DFT results

| Crystal | Symmetry | Method | Remark | Energy of mixing from Sr6Sn2O and Mg6Sn2O in the P-3m1 structure [meV/atom] |
|---|---|---|---|---|
| triclinic Sr$_3$Mg$_3$Sn$_2$O | P1, triclinic | vdW-DF-cx | doubtful: it includes the strain energy of another functional's geometry | -30.55 |